PrMoC2 [No. 62]; r²SCAN, from the Fermi surface; mean plasma energy ħω_p 2.72 eV